DFT results

| Crystal | Symmetry | System | observed | Theory | Result |
|---|---|---|---|---|---|
| TlCsBr$_3$ | Pm$\bar{3}$m | +3% uniaxial strain along [110] | - | PBE+D4 | density of states within about 0.2 eV of the Fermi energy 0.234 states/eV per atom; E$_{strain}$ 1.881 meV per atom; uniaxial stress (+ tensile, − compressive) 0.518 GPa |
| BaPd2CSe | P4mm | -1% biaxial strain in the (100) plane | - | PBEsol | density of states within about 0.2 eV of the Fermi energy 0.357 states/eV per atom; E$_{strain}$ 1.464 meV per atom; half-trace of the in-plane stress tensor (compression negative) -1.038 GPa |
| NiSbTe$_4$ | P2/m | +0.8% uniaxial strain along [100] | - | PBE+D3(BJ) | density of states within about 0.2 eV of the Fermi energy 0.596 states/eV per atom |
| L12 GaFe$_3$ | - | -1.6% uniaxial strain along [001] | unstrained GaFe3 (Fm-3m): ordered moment 1.5 μB (for Fe, 298 K, site A) | LDA | density of states within about 0.2 eV of the Fermi energy 0.765 states/eV per atom; spin polarization near the Fermi level 5.22 %; maximum spin magnetic moment on a single atom 2.147 μ_B; E$_{strain}$ 0.647 meV per atom; uniaxial stress (+ tensile, − compressive) -0.971 GPa |
| AgZrGe | I4/mmm | - | - | LDA | density of states within about 0.2 eV of the Fermi energy 0.286 states/eV per atom |
| SnPbCu$_2$Te$_4$ | I$\bar{4}$ | +0.8% biaxial strain in the (100) plane | - | PBEsol | density of states within about 0.2 eV of the Fermi energy 0.463 states/eV per atom; E$_{strain}$ 0.263 meV per atom; half-trace of the in-plane stress tensor (compression negative) 0.178 GPa |
| Au$_2$InAlSb$_4$ | P222 | - | - | PBEsol | density of states within about 0.2 eV of the Fermi energy 0.504 states/eV per atom |
| WTiN | P3m1 | - | - | PBE | density of states within about 0.2 eV of the Fermi energy 0.428 states/eV per atom; average band velocity magnitude at E$_F$ 5.204 10⁵ m/s |